{"formula": "InCsTe₂", "sg": "C2/c, No. 15", "xc": "r²SCAN with spin–orbit coupling", "spin-splitting energy ΔE (VB) [meV]": 0.00, "spin-splitting coefficient α_VB [eV Å]": 0.00, "energy separation of the spin-split conduction bands [meV]": 0.00, "conduction band spin splitting parameter α_c [eV Å]": 0.00}
{"formula": "CuYSe₂", "sg": "P1, No. 1", "xc": "r²SCAN with spin–orbit coupling", "spin-splitting energy ΔE (VB) [meV]": 8, "spin-splitting coefficient α_VB [eV Å]": 0.18, "energy separation of the spin-split conduction bands [meV]": 0.00, "conduction band spin splitting parameter α_c [eV Å]": 0.09}
{"formula": "calcium silicon nitride", "sg": "P2₁/c, No. 14", "xc": "r²SCAN with spin–orbit coupling", "spin-splitting energy ΔE (VB) [meV]": 0.00, "spin-splitting coefficient α_VB [eV Å]": 0.00, "energy separation of the spin-split conduction bands [meV]": 0.00, "conduction band spin splitting parameter α_c [eV Å]": 0.00}
{"formula": "lithium astatide", "sg": "P6₃mc, No. 186", "xc": "r²SCAN with spin–orbit coupling", "spin-splitting energy ΔE (VB) [meV]": 0.00, "energy separation of the spin-split conduction bands [meV]": 0.00}
{"formula": "K₂Rb₃CsF₆", "sg": "C2/m, No. 12", "xc": "r²SCAN with spin–orbit coupling", "spin-splitting energy ΔE (VB) [meV]": 0.00, "spin-splitting coefficient α_VB [eV Å]": 0.00, "energy separation of the spin-split conduction bands [meV]": 0.00, "conduction band spin splitting parameter α_c [eV Å]": 0.00}
{"formula": "open-framework elemental silicon (Si24)", "sg": "Cmcm, No. 63", "xc": "r²SCAN with spin–orbit coupling", "spin-splitting energy ΔE (VB) [meV]": 0.00, "spin-splitting coefficient α_VB [eV Å]": 0.00, "energy separation of the spin-split conduction bands [meV]": 0.00, "conduction band spin splitting parameter α_c [eV Å]": 0.00}
{"formula": "Mg3ZnO4", "sg": "Pmmm", "xc": "r²SCAN with spin–orbit coupling", "spin-splitting energy ΔE (VB) [meV]": 0.00, "spin-splitting coefficient α_VB [eV Å]": 0.00, "energy separation of the spin-split conduction bands [meV]": 0.00, "conduction band spin splitting parameter α_c [eV Å]": 0.00}
{"formula": "BiTl₄Cl₇", "sg": "C2/m, No. 12", "xc": "r²SCAN with spin–orbit coupling", "spin-splitting energy ΔE (VB) [meV]": 0.00, "spin-splitting coefficient α_VB [eV Å]": 0.00, "energy separation of the spin-split conduction bands [meV]": 0.00, "conduction band spin splitting parameter α_c [eV Å]": 0.00}